Computed values

When Re2WTaTe8 in Pm, #6 is calculated with PBE+D3(BJ), the mean Ta-site bond distance (CN = 8) is 2.807 angstrom. When Hf2Ta3O10 in C2/m is calculated with PBEsol, the mean Ta-site bond distance (CN = 8) is 2.151 angstrom.